## rhombohedral SrMg2Ag2Sn2 (10-10) (space group R-3m), 5.4 Å slab
HSE06 results
density of states N(E) averaged over approximately EF ± 0.2 eV: 0.300 states/eV per atom

## tetragonal Ag2Cu5 (100) (space group I4/mmm), 4.1 Å slab
HSE06 results
density of states N(E) averaged over approximately EF ± 0.2 eV: 0.243 states/eV per atom

## HfZrMo, slab model of the (100) surface, around 8 angstroms thick, outermost zirconium swapped out for scandium
vdW-DF3-opt2 results
density of states N(E) averaged over approximately EF ± 0.2 eV: 1.386 states/eV per atom

## orthorhombic SrMg5In2 (space group Immm)
TM results
density of states N(E) averaged over approximately EF ± 0.2 eV: 0.400 states/eV per atom

## monoclinic InSbTe4 (100) (space group C2/m), 11.1 Å slab
mBEEF results
density of states N(E) averaged over approximately EF ± 0.2 eV: 0.554 states/eV per atom

## orthorhombic ScTiIr (100) (space group Pnma), 9.7 Å slab
r²SCAN+SOC results
density of states N(E) averaged over approximately EF ± 0.2 eV: 0.957 states/eV per atom

## orthorhombic Ti5TaRu6 (001) (space group Immm), 19.5 Å slab
r2SCAN results
density of states N(E) averaged over approximately EF ± 0.2 eV: 0.481 states/eV per atom

## Hf2ZnSi (space group P21/m)
PBEsol results
density of states N(E) averaged over approximately EF ± 0.2 eV: 0.547 states/eV per atom

## HfZrSbAs (space group P-3m1), (11-20) surface, 7.7 Å film
HSE06 results
density of states N(E) averaged over approximately EF ± 0.2 eV: 0.529 states/eV per atom

## hexagonal YPtSn (space group P-62m)
PBEsol results
density of states N(E) averaged over approximately EF ± 0.2 eV: 0.314 states/eV per atom
G_VRH: 59.64 GPa
aggregate Young's modulus Y (VRH): 153.8 GPa
c11: 204.7 GPa
c12: 76.09 GPa
c13: 93.32 GPa

## trigonal Cr2Mn (space group P-3m1)
HSE06 results
density of states N(E) averaged over approximately EF ± 0.2 eV: 0.750 states/eV per atom
⟨vF⟩: 5.057 10⁵ m/s

## Ru3Co (space group P63/mmc), (10-10) surface, 4.6 Å film
PBEsol results
density of states N(E) averaged over approximately EF ± 0.2 eV: 1.674 states/eV per atom

## CoNi2, (001) film, about 12 Å thick ({111} on the underlying cubic axes)
r2SCAN results
density of states N(E) averaged over approximately EF ± 0.2 eV: 0.970 states/eV per atom
spin polarization around the Fermi energy: -72.01 %
maximum spin magnetic moment on a single atom: 2.072 μ_B

## tetragonal WIr (110) (space group P4/mmm), 5.8 Å slab
HSE06 results
density of states N(E) averaged over approximately EF ± 0.2 eV: 0.738 states/eV per atom

## ThCr2Si2-type NpFe2Ge2 (100), 4.0 Å slab
rev-vdW-DF2 results
density of states N(E) averaged over approximately EF ± 0.2 eV: 0.896 states/eV per atom
spin polarization around the Fermi energy: 37.54 %
maximum spin magnetic moment on a single atom: 1.605 μ_B

## W3Mo2Ge2Si8 (space group C2/m), (001) surface, 11.4 Å film
LDA results
density of states N(E) averaged over approximately EF ± 0.2 eV: 0.504 states/eV per atom

## TlFeSe2 (space group C2/m), (100) surface, 10.3 Å film
HSE06 results
remark: not the ground state; doubtful
density of states N(E) averaged over approximately EF ± 0.2 eV: 0.266 states/eV per atom

## Ni2GaP (space group P21/c), (010) surface, 8.4 Å film
PBEsol results
density of states N(E) averaged over approximately EF ± 0.2 eV: 0.564 states/eV per atom

## Co2Si (space group Pnma), (110) surface, 7.3 Å film
r2SCAN results
density of states N(E) averaged over approximately EF ± 0.2 eV: 0.516 states/eV per atom
spin polarization around the Fermi energy: -39.54 %
maximum spin magnetic moment on a single atom: 1.716 μ_B

## HfTiNbSn (space group P4mm), (110) surface, 9.9 Å film
r2SCAN results
density of states N(E) averaged over approximately EF ± 0.2 eV: 0.959 states/eV per atom

## Ta5Ru, slab model of the (010) surface, ~14 Å thick ({110} of the parent cubic lattice), outermost Ta replaced by Nb
PBEsol results
density of states N(E) averaged over approximately EF ± 0.2 eV: 0.889 states/eV per atom

## Y3Pd2 (space group P4/mbm)
MS-PBEl results
density of states N(E) averaged over approximately EF ± 0.2 eV: 0.797 states/eV per atom

## rhombohedral BaAg2Al (space group R-3m)
optB88-vdW results
density of states N(E) averaged over approximately EF ± 0.2 eV: 0.568 states/eV per atom
⟨vF⟩: 5.700 10⁵ m/s

## monoclinic La2PdNiCu (space group P21/m)
PBEsol results
density of states N(E) averaged over approximately EF ± 0.2 eV: 0.708 states/eV per atom
G_VRH: 17.03 GPa
aggregate Young's modulus Y (VRH): 47.04 GPa
Poisson's ratio νH in the Hill approximation: 0.381
longitudinal acoustic velocity (polycrystalline average): 3.315 km s⁻¹
polycrystalline shear wave velocity: 1.452 km s⁻¹